ωB97M-V/SMD//B3LYP-D4 run on aqueous Cd–S oxidation reaction between Br2 and the Cd(OH)(H2O)2–SH molecular cluster model of CdS, 3 additional explicit water molecules, 1 M etchant, stepwise oxidation (remark: this method missed its lab check; no saddle was found, so a constrained structure stands in for it; includes the metal's uptake of water; the metal may hold too few waters) finished: electronic energy ΔE of the first TS (formation of the sulfur-bromine bond) with the isolated reactants as zero = -71.5 kJ mol⁻¹
RPBE//r²SCAN+rVV10 run on (100) LiF surface, ligand transfer F* + SiCl4 → Cl* + SiFCl3, which hands Cl to a top Li atom (originally bonded to 5 F), cell area 1.18 nm² (remark: r2SCAN+rVV10 missed its lab check on barriers; a higher saddle may lie on the way; a lower path may exist; the saddle covers only a later part of the step; the saddle covers only part of the step) finished: reverse activation barrier relative to the adsorbed products = 1.17 eV
r2SCAN run on Si0.5Ge0.5 (100) (2×1) dimer-reconstructed surface, one H per dimer atom, partly Cl-substituted (3.3 Cl/nm² in place of H), recoil ejection of SiCl from the surface, SiCl pushed outward along the surface normal as a whole, 2 Si-Si and 1 Si-Ge bonds to the substrate, Si 2.00 Å under the highest atom, 1.22 nm² surface cell, 0 K finished: mean Si-Si bond length between it and the surface before the kick = 2.35 Å, initial length of the Si–Ge bond to the surface = 2.46 Å, initial Si-Cl bond length within the group = 2.08 Å, net Bader (AIM) charge on the group in the pre-recoil state = -0.06 e
r2SCAN run on zinc-blende gallium(III) arsenide in F-43m, Hg_Ga center, in the q = -1 charge state (remark: such values missed their lab check; one k-point can split like atoms by about 0.3 eV) finished: initial-state chemical shift of the As 3d binding energy with respect to the defect-free host, averaged over 4 atoms located 2.6 Å from the center of the defect = -0.52 eV
r²SCAN with HSE06 band edges run on polar orthorhombic hafnia in Pca2_1, Mn_i center, growth conditions chosen to minimise the dopant's formation energy, Mn chemical potential 0 eV referenced to the element (remark: a lower state may be missing; an unsure finite-size correction; not checked against measurements) finished: E_f(q = +4, EF = E_VBM) = -7.36 eV
rev-vdW-DF2 run on CH3CH(CH3)NCHCH3 adsorbed on the NiSi (010) facet terminated by nickel and silicon (b axis shortest, c axis longest) finished: closest C(ads)–Si(surf) contact = 1.95 Å, closest N(ads)–Si(surf) contact = 1.79 Å, closest N(ads)–Ni(surf) contact = 2.28 Å, C–C bond distance in the adsorbate = 1.53 Å, longest C-N bond length in the adsorbate = 1.51 Å
HSE06 on r²SCAN geometries run on amorphous gallium zinc oxide with an atomic Ga:Zn ratio of 2:1, O atom (bonded to 2 Ga and 1 Zn; 2.99 Å from the defect) at an O vacancy with one H 3.6 Å away (charge -1; as H on metal; the missing O was bonded to 2 Ga and 1 Zn; the metals nearest to the vacant site are Ga at 1.5 Å, Ga at 1.6 Å, Zn at 2.1 Å, Ga at 3.2 Å and Ga at 3.2 Å) (remark: such values missed their lab check; a learned potential made the glass; metals trap two of the electrons; includes a lasting rearrangement of the glass) finished: C_Q(¹⁷O) = 4.95 MHz
r2SCAN run on Al in Fm-3m, K migration by the vacancy mechanism, on Al's site, paired with a vacancy of Al (remark: not checked against measurements) finished: migration barrier in all three dimensions = 1.00 eV, highest saddle-point energy for solute jumps, relative to the most stable solute–vacancy pair = 1.00 eV, solute–vacancy binding energy (positive = attractive) = 0.86 eV
r²SCAN+rVV10 run on α-cristobalite SiO2(101) with 4.9 single silanols per nm², band of the Hf-O stretch of OH bonded to Hf (mixed with the motion of the slab's own bonds; the highest in wavenumber of 3 such; one mode per cell) at the reacting site before the step Hf-O-H* + InMe3 → Hf-O-InMe2* + CH4 (earlier: HfCl4 binds at O-H and loses Cl as HCl, then H2O replaces the grafted group's Cl with OH, releasing HCl (three times)), 1.6 nm² cell (remark: not checked against measurements; less sure, as it couples to atoms that were held) finished: IIR per cell (E ⊥ surface) = 98 km/mol
harmonic transition-state theory on RPBE//rev-vdW-DF2 run on elementary step cyclo[CH(SiH2)CHCHCHCH]* → cyclo[CH(SiH)CHCHCHCH]* + H* on C54-type TiSi2(131) with mixed Si/Ti termination (lattice setting a < b < c) finished: log10 of the reverse rate constant in s⁻¹ at 300 °C, per site at unit coverages = 4.2
RPBE on r²SCAN geometries run on rhodium silicide (RhSi) in Pnma, cobalt diffusion by exchange with a vacancy, Rh sublattice, paired with V_Rh, lattice parameters b < a < c (remark: not checked against measurements) finished: solute–vacancy binding energy (positive = attractive) = 0.05 eV
r²SCAN+rVV10 run on unsupported 5-cation-layer (001) slab cleaved from ferroelectric o-ZrO2 (Pca21), polar c axis, bare surfaces, positive and negative faces defined by the polarization before relaxation (remark: not checked against measurements; the film left that phase as it relaxed, and what it became depends on the search) finished: surface excess energy per unit area relative to the parent crystal, averaged over both sides = 1.812 J/m², relative energy with the bulk monoclinic (P21/c) phase set to zero = 638.4 meV per cation, vacuum level of the positively polarized surface relative to the negatively polarized surface = -0.04 eV
HSE06 run on silicon-I, Se_Si-F_i associate, net spin moment: 0 μB for charge +1, 1 μB for charge 0 (remark: it has rearranged away from the named sites; depends on the cell's size; such barriers missed their lab check, and real ones can be far lower) finished: Marcus barrier for conduction-band electron capture by the +1 charge state = 0.02 eV
PBE0-D3(BJ)/SMD//B3LYP-D4 with 12 explicit outer waters run on reaction [VO2(OH)2]⁻ + C6H6O2 ⇌ [VO(C6H4O2)(OH)2]⁻ + H2O in aqueous solution, ligand, in any protonation state: catecholate (remark: not checked against measurements, and ωB97M-V/SMD's mean absolute error on binding constants is 2.5 log units) finished: logarithm of the equilibrium constant (log_10 K) at 25 °C = -1.3
r2SCAN run on amorphous gallium zinc oxide with an atomic Ga:Zn ratio of 1:5, O atom (bonded to 1 Ga and 3 Zn; 2.89 Å from the defect) at interstitial H (charge -1; as H on metal; nearest metals Zn at 1.6 Å, Zn at 1.6 Å, Zn at 2.8 Å, Zn at 2.9 Å and Zn at 3.2 Å) (remark: not checked against measurements; a learned potential made the glass; usually not the lowest form at this charge; includes a lasting rearrangement of the glass; without the cell's charged background, about 0.2 eV higher per unit of positive charge; with the core hole its sign may differ) finished: initial-state oxygen 1s core-electron binding energy minus its mean value in the film without defects = 0.67 eV, O 1s BE shift (initial state only, same atom, defective minus pristine) = 0.27 eV
rev-vdW-DF2 run on bare β-Mo2N(001), ordered monolayer of the phosphonic acid C4H11O3P (R-PO(OH)2 → RPO3H* + ½ H2, R = butyl), 3.69 molecules per square nanometre, with 2 in the computational cell (remark: this kind of calculation missed its lab check; r2SCAN+rVV10's magnetism here may be an artefact; such tilts were far too large; protons moved, so the layer isn't quite the equation's product) finished: avg. tail tilt vs. surface normal = 59 deg
ωB97M-V/SMD//B3LYP-D4 run on H3PO4-induced In–O bond scission in In(OH)2(H2O)-OSi(OH)3 (a cluster representing indium silicate) in water, 3 extra explicit H2O, [etchant] = 1 M, incoming ligand coordinates to the metal first (remark: this method missed its lab check; the change with temperature is unreliable; the metal has fewer neighbors than in many solids, so may react far more easily than its film; the metal may hold too few waters; ωB97M-V's barriers on metals are below measured ones; forms with a further bridge, which can be much lower, were left out) finished: Gibbs energy of activation at 80 °C taken as the largest increase from the reactants or any preceding minimum = 44.8 kJ mol⁻¹, base-10 logarithm of the per-bond Eyring rate in s⁻¹ at 80 °C and an etchant concentration of 1 mol L⁻¹ = 6.2, Gibbs energy of activation at 160 °C taken as the largest increase from the reactants or any preceding minimum = 44.0 kJ mol⁻¹, base-10 logarithm of the per-bond Eyring rate in s⁻¹ at 160 °C and an etchant concentration of 1 mol L⁻¹ = 7.6
r2SCAN run on molybdenum (Mo) in Im-3m, pair of substitutional Al and Cl atoms on the Mo sublattice, 108-site cell, d = 5.13 Å (sites 5.23 Å apart), no host neighbours in common finished: minimum Cl-Mo distance = 2.49 Å, displacement of Cl from the ideal lattice site = 0.41 Å
r²SCAN+rVV10//rev-vdW-DF2 run on bond cleavage in adsorbed SiBr2Cl2 yielding SiBrCl2* + Br* on the Mo/Si termination of tetragonal MoSi2(110) (remark: the same calculation in rev-vdW-DF2 missed its lab check; the saddle has no imaginary mode on a rigid slab; the barrier may be too low, as DFT didn't follow the whole path) finished: ETS − EIS, with the adsorbed reactant as initial state = 0.25 eV, transition-state level on the energy profile, with the gas-phase reactant as zero = -1.85 eV
HSE06 run on extra Al atom on the S side of free-standing Janus monolayer MoSSe in the 2H phase (remark: depends on the cell's size; not checked against measurements) finished: binding energy of the free neutral atom to the sheet (positive if bound) = 1.57 eV
HSE06-D3//r²SCAN+rVV10 run on SiMe3Cl adsorbed on AlN(10-10), with one F on each top Al and one H on each top N, associative (non-dissociative) adsorption at 1.08 nm⁻² (remark: not checked against measurements) finished: Ead (negative values indicate attraction to the surface) = -0.66 eV
HSE06 on r²SCAN geometries run on amorphous oxide with a metal composition of In:Ga:Zn = 3:1:1, In atom (bonded to 5 O; 3.33 Å from the defect) at interstitial H (charge -1; as H on metal; nearest metals Zn at 1.6 Å, Ga at 1.8 Å, In at 3.1 Å, In at 3.3 Å and In at 3.3 Å) (remark: such values missed their lab check, which had only other elements; a learned potential made the glass; usually not the lowest form at this charge) finished: QCC C_Q for In-115 = 289 MHz
r²SCAN+rVV10//rev-vdW-DF2 run on Si3H8* + Cl* → SiH3SiH2SiH2* + HCl* on CoSi2(111) (Si termination, precovered with 9.0 Cl per nm²), A = 1.12 nm² (remark: the same calculation in rev-vdW-DF2 missed its lab check on clean surfaces' barriers; the surface itself rearranges; the layer rearranges into a higher form than its reference, and a lower one may exist; the barrier may be too high, as the path starts above the reactants' lowest state; may include a further rebuilding of the surface; a lower path may have been missed; only an estimate, as no saddle converged) finished: activation barrier with respect to the separately adsorbed reactants = 2.78 eV, transition-state energy relative to the separately adsorbed products = 2.31 eV
rev-vdW-DF2 run on SiCl3 on SiCl-precovered (5.7 nm⁻²) Ni-terminated δ-Ni2Si(100), b<a<c, A = 1.05 nm² (remark: this method missed its lab check on clean surfaces; the layer rearranges into a higher form than its reference, and a lower one may exist) finished: formation energy w.r.t. HCl(g) + SiH4(g) + H2(g) = -2.77 eV, change in adsorption energy relative to the clean surface (positive = weaker binding) = 1.20 eV
DD-PBE0 on HSE06 geometries run on β-gallium(III) oxide, Ti_Ga center, charge state 0, total spin 1/2, Ga site with CN = 6 (avg. Ga–O 2.00 Å), point group ≈ Cs finished: net spin magnetization summed over all Ga sites = 0.02 electrons, net spin magnetization summed over all O sites = 0.08 electrons, net spin magnetization summed over all Ti sites = 0.90 electrons
rev-vdW-DF2//r²SCAN+rVV10 run on hexagonal (wurtzite) ZnO(0001), hydroxylated with 5.6 bridging OH per nm², reaction O-H* + BCl3 → O-BCl2* + HCl (first ligand exchange), simulation cell of area 1.08 nm² (remark: not checked against measurements; includes a rearrangement of the surface; other bonds change too; the polar slab has an unscreened field) finished: adsorption energy prior to reaction (negative values indicate binding) = -2.53 eV
HSE06 on r²SCAN geometries run on amorphous indium gallium oxide with an atomic In:Ga ratio of 1:5, Ga atom (bonded to 4 O; 3.65 Å from the defect) at an O vacancy holding one H (charge -1; as H on metal; the missing O was bonded to 1 In and 2 Ga; nearest metals Ga at 1.6 Å, Ga at 2.0 Å, In at 2.2 Å, Ga at 3.3 Å and Ga at 3.3 Å) (remark: such values missed their lab check; a learned potential made the glass; metals trap two of the electrons, and in HSE06 such forms are almost never as stable as charge +1) finished: C_Q(⁷¹Ga) = 8.3 MHz
PBE0-D3(BJ) on r²SCAN+rVV10 geometries run on amorphous Ta2O5, one triplet O2 molecule, at one cell's lowest site, centred 2.5 Å from the nearest atom of the undisturbed glass, closest contact O to O 2.65 Å (remark: not checked against measurements; a learned potential made the glass; the search can miss sites where the gas takes an electron or reacts) finished: incorporation energy relative to the isolated gas species (negative if bound) = -0.06 eV
r2SCAN run on Al3Pt2 in P-3m1, unsupported (01-12) film with a thickness of 0.85 nm, made, 12-layer slab finished: density of states at the Fermi level = 0.348 states/(eV atom)
ωB97X-D3(BJ) run on gaseous Y(NMe2)3⁻, doublet, anion of: tris(dimethylamido)yttrium finished: Y–N distance (center to ligand) = 2.188 Å, N–Y–N angle = 107 deg
CCSD(T)//ωB97X-D3(BJ) run on oxidative addition reaction RhCl(PF3) + HBr → RhHBrCl(PF3) in the gas phase (remark: the same calculation in ωB97M-V missed its lab check on transition metals' reaction enthalpies) finished: reaction enthalpy ΔHr (298 K) = -159.3 kJ mol⁻¹
ωB97M-V/C-PCM//B3LYP-D4 run on hydrolytic cleavage of the silicon–oxygen bond of the SiO2 model compound SiF3-OSiH3 facilitated by aqueous H2SO4, associative reaction path, 1 M etchant as a preformed complex, 3 added explicit waters (remark: this method missed its lab check) finished: Gibbs energy ΔG of the post-reactive complex relative to the reactants at infinite separation (25 °C) = 34.7 kJ mol⁻¹